Calculated properties

When a Cl atom (in Cl4Mo; bonded to Mo; one of 2 alike) of the adsorbed product of the step O-H* + MoCl5 → O-MoCl4* + HCl on α-cristobalite SiO2(101) surface with 4.9 single silanol groups per nm² (adsorbed at an areal density of 0.61/nm²) is calculated with HSE06 ΔSCF on r²SCAN+rVV10 geometries (remark: its lab check passed, but had no case like this; the product may have lower forms), the chlorine 2p3/2 ionisation energy referred to the adsorbate-free surface's vacuum level after calibration against a single measured line is 205.50 eV.